Computed values

the reaction CFCOH* → CFCO* + H* on Ru(0001)
functional: r2SCAN+rVV10//rev-vdW-DF2
remark: not checked against measurements
ΔEr (each adsorbed species calculated separately): -0.36 eV

elementary step SiCl2CH3* + * → SiClCH3* + Cl* on Mo(110)
functional: optB88-vdW//rev-vdW-DF2
remark: not checked against measurements
ΔEr (each adsorbed species calculated separately): -0.45 eV